Simulation summary

Task: estimate the r2SCAN meta-GGA result for tetragonal GaAcCaO₄ [I4mm] (remark: doubtful).
Answer: hole effective mass (harmonic mean over directions) 4.771 mₑ

Task: estimate the HLE17 result for orthorhombic GeSi₁₁ [Pmm2].
Answer: hole effective mass (harmonic mean over directions) 0.246 mₑ

Task: estimate the r²SCAN+SOC result for trigonal ThNa₂P₂ [P-3m1] (remark: doubtful).
Answer: hole effective mass (harmonic mean over directions) 0.629 mₑ

Task: estimate the rMS-RPBEl result for MgSiPSb [Cc] (remark: doubtful).
Answer: hole effective mass (harmonic mean over directions) 0.441 mₑ

Task: estimate the r²SCAN+D4 result for P2Se3 [P-3m1] (remark: doubtful: the gap is so narrow that the bands may be inverted).
Answer: hole effective mass (harmonic mean over directions) 0.345 mₑ

Q: What does r²SCAN+D3(BJ) give for triclinic Sn₄Al₂O₁₁ [P-1] (remark: doubtful)?
A: The hole effective mass (harmonic mean over directions) is 3.924 mₑ.

Task: estimate the r2SCAN meta-GGA result for CoIrSb2Te2 [P21] (remark: doubtful).
Answer: hole effective mass (harmonic mean over directions) 0.281 mₑ

Task: estimate the r²SCAN+D3(BJ)-ATM result for CaB2S4 [Cccm] (remark: doubtful).
Answer: hole effective mass (harmonic mean over directions) 0.630 mₑ